OZn, sheared by +3.6% between the [1-100] and [11-20] axes | PBEsol | strain energy per atom: 1.849 meV/atom | shear stress component: 1.377 GPa
trigonal IrLiTe$_2$ (P-3m1, no. 164), sheared by +2.25% between the [11-20] and [1-100] axes | PBEsol | strain energy per atom: 1.803 meV/atom | shear stress component: 1.210 GPa
ZrFeRhGa (F-43m), +1.5% biaxial strain in the (001) plane, other dimensions held | MS-PBEl | strain energy per atom: 8.969 meV/atom | mean biaxial stress (tension positive): 6.503 GPa
trigonal Br$_6$CaLaNa (P3, no. 143), under biaxial strain of -2.25% in the (11-20) plane | PBEsol | strain energy per atom: 4.618 meV/atom | mean biaxial stress (tension positive): -1.202 GPa
cubic W (Pm-3n, no. 223), under biaxial strain of +0.75% in the (001) plane | PET-OMat-S (machine-learned potential) | strain energy per atom: 3.559 meV/atom | mean biaxial stress (tension positive): 4.612 GPa
rhombohedral B$_2$Re (R-3m, no. 166), +1.6% (10-10) biaxial strain, out-of-plane dimension fixed | PET-OMAD-S (machine-learned potential) | strain energy per atom: 10.27 meV/atom | mean biaxial stress (tension positive): 11.35 GPa
tetragonal Au$_2$LaZn$_2$ (I4/mmm, no. 139), [001] axis strained by +1.5%, remaining dimensions unchanged | MACE-MPA-0 (machine-learned potential) | strain energy per atom: 1.438 meV/atom | axial stress under uniaxial loading (tensile positive): 1.425 GPa
chalcopyrite MgN$_2$Si (I-42d, no. 122), +3% (001) biaxial strain, out-of-plane dimension fixed | r2SCAN | strain energy per atom: 23.16 meV/atom | mean biaxial stress (tension positive): 11.35 GPa
cubic BaF$_6$Sn (Fm-3m, no. 225), under biaxial strain of +0.8% in the (001) plane | PBEsol | strain energy per atom: 1.069 meV/atom | mean biaxial stress (tension positive): 0.890 GPa
ringwoodite (Mg$_2$O$_4$Si), -1.5% [111] uniaxial strain | LDA | strain energy per atom: 2.269 meV/atom | axial stress under uniaxial loading (tensile positive): -4.944 GPa
PtS (P42/mmc), -1% uniaxial strain along [100] | rVV10 | strain energy per atom: 0.910 meV/atom | axial stress under uniaxial loading (tensile positive): -1.447 GPa
rhombohedral ordered In$_{0.75}$Al$_{0.25}$As (R3m, no. 160), [11-20] axis strained by +2.4%, remaining dimensions unchanged | r2SCAN+D4 | strain energy per atom: 5.177 meV/atom | axial stress under uniaxial loading (tensile positive): 2.533 GPa
orthorhombic ordered Ga$_{0.25}$Al$_{0.75}$P$_{0.25}$As$_{0.75}$ (Amm2, no. 38), +3% (001) biaxial strain, out-of-plane dimension fixed | PET-OMat-S (machine-learned potential) | strain energy per atom: 18.83 meV/atom | mean biaxial stress (tension positive): 4.122 GPa
rhombohedral GeSb$_2$Te$_4$ (R3m, no. 160), +2% (0001) biaxial strain, out-of-plane dimension fixed | rev-vdW-DF2 | strain energy per atom: 6.507 meV/atom | mean biaxial stress (tension positive): 1.598 GPa
orthorhombic Ag$_3$Sn, -1.5% [010] uniaxial strain | r2SCAN | strain energy per atom: 1.019 meV/atom | axial stress under uniaxial loading (tensile positive): -1.288 GPa
trigonal N$_2$SeTh$_2$ (P-3m1, no. 164), +2% [1-100] uniaxial strain | PBEsol+SOC | strain energy per atom: 3.596 meV/atom | axial stress under uniaxial loading (tensile positive): 2.964 GPa
triclinic CuLu$_3$O$_6$ (P-1, no. 2), +2% [100] uniaxial strain | r2SCAN+D4 | strain energy per atom: 2.612 meV/atom | axial stress under uniaxial loading (tensile positive): 3.414 GPa
A-type O$_3$Y$_2$, under biaxial strain of +1.6% in the (0001) plane | PBEsol | strain energy per atom: 5.908 meV/atom | mean biaxial stress (tension positive): 4.438 GPa
rhombohedral ordered Ga$_{0.5}$Al$_{0.5}$N (R-3m, no. 166), +2.25% [0001] uniaxial strain | r2SCAN | strain energy per atom: 8.269 meV/atom | axial stress under uniaxial loading (tensile positive): 13.62 GPa
PdP2O6 (Pmna), +3% uniaxial strain along [100] | r2SCAN | strain energy per atom: 4.476 meV/atom | axial stress under uniaxial loading (tensile positive): 3.667 GPa
rhombohedral C$_7$Ge$_5$Ti$_2$ (R3m, no. 160), under biaxial strain of +1.2% in the (0001) plane | PBEsol | strain energy per atom: 4.381 meV/atom | mean biaxial stress (tension positive): 4.687 GPa
orthorhombic C$_2$NV$_3$ (Immm, no. 71), under biaxial strain of +0.5% in the (001) plane | GFN1-xTB (tight binding) | strain energy per atom: 0.853 meV/atom | mean biaxial stress (tension positive): 1.778 GPa
In2NP (P3m1), +1.5% biaxial strain in the (0001) plane, other dimensions held | PBEsol | strain energy per atom: 5.110 meV/atom | mean biaxial stress (tension positive): 2.615 GPa
trigonal O$_8$SnSrV$_2$ (P-3m1, no. 164), under biaxial strain of -1.5% in the (11-20) plane | PBEsol | strain energy per atom: 2.550 meV/atom | mean biaxial stress (tension positive): -1.790 GPa